Within v2-sregTM, tetragonal Mn₅FeAu₂N₂ [I4/mmm, #139] is found to have a total magnetic moment per atom of 1.99 μB/atom. Within r2SCAN meta-GGA, wolframite nickel tungstate (+3% axial strain in the [010] direction) is found to have an electron effective mass of 1.09 m0.